Simulation summary

| crystal | symmetry | system | theory | remark | cut-off frequency below which phonon modes account for 50% of the lattice heat conduction [THz] | phonon MFP Λ at κ$_{cum}$/κ$_L$ = 50% [nm] |
|---|---|---|---|---|---|---|
| ZnInGaO$_4$ (zinc indium gallium oxide) | R3m | Zn-site Ti (Ti$_\text{Zn}$), ordered cell, defect charge +2, defect density 1e20 cm⁻³, relaxation time approximation at 300 K, scattering by free carriers not included | PBEsol (partly with r2SCAN force constants) + T-matrix and Boltzmann transport | the same calculation in r2SCAN missed its lab check on dopants that give free carriers; the defect's scattering is probably a little low; the real, disordered material conducts heat much less well | 1.4 | 220 |
| zincblende InAs | - | In-site Al (Al$_\text{In}$), defect charge q = 0, n$_{def}$ = 1 × 10^20 cm^-3, T = 300 K, RTA solution | r2SCAN + T-matrix and Boltzmann transport | this method missed its lab check; the host's gap nearly or wholly closes in this functional | 1.0 | 380 |
| wurtzite GaN | P6$_3$mc | Ga-site As (As$_\text{Ga}$), q = +2, defect density 1×10²⁰ cm⁻³, RTA at 300 K, without phonon-carrier scattering | r2SCAN + T-matrix and Boltzmann transport | this method missed its lab check on dopants that give free carriers; the defect's scattering is probably a little low | 2.5 | 660 |
| diamond cubic Si | Fd$\bar{3}$m | interstitial Mg (Mg$_\text{i}$), q = +2, defect density 1×10²⁰ cm⁻³, RTA at 300 K, without phonon-carrier scattering | r2SCAN + T-matrix and Boltzmann transport | this method missed its lab check on dopants that give free carriers | 2.0 | 1100 |
| B1 MgO | - | Mg-site Pb (Pb$_\text{Mg}$), defect charge q = 0, n$_{def}$ = 1 × 10^20 cm^-3, T = 300 K, RTA solution | r2SCAN + T-matrix and Boltzmann transport | this method missed its lab check | 6.8 | 20 |
| α-Al$_2$O$_3$ | - | Al-site Nb (Nb$_\text{Al}$), q = +2, defect density 1×10²⁰ cm⁻³, RTA at 300 K, without phonon-carrier scattering | PBEsol (partly with r2SCAN force constants) + T-matrix and Boltzmann transport | the same calculation in r2SCAN missed its lab check on dopants that give free carriers; the defect's scattering is probably a little low; may not be converged in the phonon mesh | 4.3 | 41 |
| C | Fd$\bar{3}$m | substitutional Nb (Nb$_\text{C}$), RTA at 300 K, q = -1, S = 2/2, n$_{def}$ = 1×10²⁰ cm⁻³, without phonon–carrier scattering | PBEsol (partly with r2SCAN force constants) + T-matrix and Boltzmann transport | the same calculation in r2SCAN missed its lab check on dopants that give free carriers; leaves out scattering by the defect's spin or reorientation; from a small supercell, whose images affect the defect strongly | 11 | 170 |
| ZB InP | - | In-site B (B$_\text{In}$), defect charge q = 0, n$_{def}$ = 1 × 10^20 cm^-3, T = 300 K, RTA solution | HSE06 (partly with r2SCAN force constants) + T-matrix and Boltzmann transport | the same calculation in r2SCAN missed its lab check | 1.2 | 540 |
| 3C-SiC | F-43m | Cu on C's site, charge +3, Cu relaxed off the site, like an interstitial beside a vacancy, no free-carrier scattering, 1e20 defects/cm³, 300 K, relaxation-time approximation | HSE06 (partly with r2SCAN force constants) + T-matrix and Boltzmann transport | the same calculation in r2SCAN missed its lab check on dopants that give free carriers; the defect's scattering is probably a little low; may not be converged in the phonon mesh; from a small supercell, whose images affect the defect strongly | 1.9 | 3700 |
| wurtzite AlN | - | interstitial Mn (Mn$_\text{i}$), q = +1, defect density 1×10²⁰ cm⁻³, RTA at 300 K, without phonon-carrier scattering | r2SCAN + T-matrix and Boltzmann transport | this method missed its lab check on dopants that give free carriers; the defect's scattering is probably a little low | 3.7 | 380 |
| AlSb (aluminum antimonide) | F$\bar{4}$3m | Al-site Si (Si$_\text{Al}$), q = +1, defect density 1×10²⁰ cm⁻³, RTA at 300 K, without phonon-carrier scattering | HSE06 (partly with r2SCAN force constants) + T-matrix and Boltzmann transport | the same calculation in r2SCAN missed its lab check on dopants that give free carriers; the defect's scattering is probably a little low | 1.6 | 330 |
| zincblende GaAs | - | Ga-site Sr (Sr$_\text{Ga}$), charge state -1, off-center Sr, free-carrier scattering neglected, defect concentration 1×10²⁰ cm⁻³, 300 K, RTA | HSE06 (partly with r2SCAN force constants) + T-matrix and Boltzmann transport | the same calculation in r2SCAN missed its lab check on dopants that give free carriers; the defect's scattering is probably a little low; from a small supercell, whose images affect the defect strongly | 2.3 | 70 |
| β-Ga2O3 | C2/m | Sb on Ga's site, octahedral Ga site, neutral, 1e20 defects/cm³, 300 K, relaxation-time approximation | HSE06 (partly with r2SCAN force constants) + T-matrix and Boltzmann transport | the same calculation in r2SCAN missed its lab check | 2.2 | 56 |
| monoclinic HfO$_2$ | - | Hf-site Li (Li$_\text{Hf}$), q = -3, defect density 1×10²⁰ cm⁻³, RTA at 300 K, without phonon-carrier scattering | r2SCAN + T-matrix and Boltzmann transport | this method missed its lab check on dopants that give free carriers; the defect's scattering is probably a little low; the host's anharmonic force constants fit less well than usual; rough, as an atom is too loosely held to be harmonic | 2.1 | 30 |
| bixbyite In2O3 | Ia-3 | Ta on In's site, C2-symmetric In site, charge +2, no free-carrier scattering, 1e20 defects/cm³, 300 K, relaxation-time approximation | PBEsol (partly with r2SCAN force constants) + T-matrix and Boltzmann transport | the same calculation in r2SCAN missed its lab check on dopants that give free carriers; the defect's scattering is probably a little low | 1.4 | 130 |
| rutile SnO2 | P42/mnm | Al on Sn's site, charge -1, no free-carrier scattering, 1e20 defects/cm³, 300 K, relaxation-time approximation | r2SCAN + T-matrix and Boltzmann transport | this method missed its lab check on dopants that give free carriers; the defect's scattering is probably a little low | 2.7 | 84 |
| zincblende Ge$_{0.5}$Si$_{0.5}$ | F$\bar{4}$3m | Ge-site Zn (Zn$_\text{Ge}$), ordered cell, defect charge -2, defect density 1e20 cm⁻³, relaxation time approximation at 300 K, scattering by free carriers not included | HSE06 (partly with r2SCAN force constants) + T-matrix and Boltzmann transport | the same calculation in r2SCAN missed its lab check on dopants that give free carriers; the real, disordered material conducts heat much less well | 1.8 | 910 |
| zincblende GaP | F$\bar{4}$3m | Ga-site La (La$_\text{Ga}$), defect charge q = 0, n$_{def}$ = 1 × 10^20 cm^-3, T = 300 K, RTA solution | HSE06 (partly with r2SCAN force constants) + T-matrix and Boltzmann transport | the same calculation in r2SCAN missed its lab check; from a small supercell, whose images affect the defect strongly | 2.2 | 110 |
| wurtzite ZnO | P6$_3$mc | Zn-site Bi (Bi$_\text{Zn}$), q = +1, defect density 1×10²⁰ cm⁻³, RTA at 300 K, without phonon-carrier scattering | HSE06 (partly with r2SCAN force constants) + T-matrix and Boltzmann transport | the same calculation in r2SCAN missed its lab check on dopants that give free carriers; the defect's scattering is probably a little low | 2.9 | 34 |
| c-BN | - | B-site Mo (Mo$_\text{B}$), RTA at 300 K, q = +1, S = 2/2, n$_{def}$ = 1×10²⁰ cm⁻³, without phonon–carrier scattering | PBEsol (partly with r2SCAN force constants) + T-matrix and Boltzmann transport | the same calculation in r2SCAN missed its lab check on dopants that give free carriers; the defect's scattering is probably a little low; leaves out scattering by the defect's spin or reorientation; from a small supercell, whose images affect the defect strongly | 12 | 96 |
| diamond-cubic Ge | Fd-3m | Pd on Ge's site, neutral, 1e20 defects/cm³, 300 K, relaxation-time approximation | r2SCAN + T-matrix and Boltzmann transport | this method missed its lab check; the change in the bonds probably reaches beyond the atoms calculated; rough, as its electronic state depends on the k-points; rough, as an atom is too loosely held to be harmonic; rough, as its distortion may be an artifact of one k-point | 2.7 | 54 |
| β-Si3N4 | P63/m | C on N's site, 2c (on the threefold axis) N site, neutral, 1 unpaired electron, 1e20 defects/cm³, 300 K, relaxation-time approximation | HSE06 (partly with r2SCAN force constants) + T-matrix and Boltzmann transport | the same calculation in r2SCAN missed its lab check; leaves out scattering by the defect's spin or reorientation; this method makes the pure crystal's conductivity far too high | 4.7 | 270 |
| cubic BAs | F$\bar{4}$3m | interstitial Ta (Ta$_\text{i}$), q = +1, defect density 1×10²⁰ cm⁻³, RTA at 300 K, without phonon-carrier scattering | HSE06 (partly with r2SCAN force constants) + T-matrix and Boltzmann transport | the same calculation in r2SCAN missed its lab check on dopants that give free carriers; from a small supercell, whose images affect the defect strongly | 1.1 | 1300 |